1. TeSe2 (space group R-3m): r2SCAN+rVV10 bulk-to-shear modulus ratio 2.02, longitudinal sound velocity 2.97 km s⁻¹, shear-wave speed c_s 1.62 km s⁻¹, mean acoustic wave velocity 1.81 km s⁻¹, Θ_D 177 K, lower limit of lattice thermal conductivity 0.37 W m⁻¹ K⁻¹